DFT results

crystal	case	method	remark	core-electron binding energy shift ΔCEBE of In 3d from the In mean in the defect-free film [eV]
a-InGaZnO4 (cooling rate 3 K/ps)	In atom (neighbours O at 2.13, 2.13, 2.22 and 2.28 Å; H at 1.77 Å; nearest metal Zn at 3.19 Å; 1.77 Å from the defect) at an O vacancy holding one H (charge -1; as H on metal; the missing O was bonded to 1 In, 1 Ga and 2 Zn; nearest metals Ga at 1.7 Å, Zn at 1.9 Å, In at 2.4 Å, Zn at 2.5 Å and Ga at 3.5 Å)	HSE06 ΔSCF on r²SCAN geometries	not checked against measurements; a learned potential made the glass; it may ionize in a larger cell; metals trap two of the electrons, and in HSE06 such forms are almost never as stable as charge +1; without the cell's charged background, about 0.2 eV higher per unit of positive charge	-0.24